Calculated properties

Crystal	Space group	Method	Remark	Highest-frequency Γ mode without LO–TO splitting [1/cm]
TiWO₄	Pc	SevenNet-l3i5 (machine-learned potential)	without LO-TO splitting	684